First-principles data

Q: What does DD-PBE0 on HSE06 geometries give for the (Ti(Al) + Li(Al)) complex in 2H-AlN (charge 0, spin 1/2, about Cs symmetry, nucleus: N with 3 Al at 1.82 to 1.84 Å and 1 Li at 1.94 Å, 3.33 Å from the atom with the most spin, mean of 2 alike)?
A: The a_iso(¹⁴N) is 3.13 MHz, the ¹⁴N anisotropic hyperfine constant b (A∥ = a + 2b) is 1.98 MHz and the local spin population from Voronoi analysis is 0.036 electrons.